DFT results

formula & space group & theory & result \\
\hline
NiPd$_2$Zn & Fm$\bar{3}$m & HSE06 & DOS within ~0.2 eV of E$_F$ 0.563 states/eV per atom; spin polarisation near the Fermi level -79.27 %; elastic tensor component C$_{11}$ 141.4 GPa; elastic tensor component C$_{12}$ 191.1 GPa; elastic tensor component C$_{44}$ 41.10 GPa; maximum spin magnetic moment on a single atom 1.074 μB \\
BaScMg$_2$In$_2$ & P$\bar{3}$m1 & optB86b-vdW & DOS within ~0.2 eV of E$_F$ 0.673 states/eV per atom \\
LaInGaSn & Pmmm & HSE06 & DOS within ~0.2 eV of E$_F$ 0.377 states/eV per atom \\
ZrGaTl$_2$ & I4/mmm & r2SCAN & DOS within ~0.2 eV of E$_F$ 0.298 states/eV per atom; average Fermi velocity 7.807 10⁵ m/s \\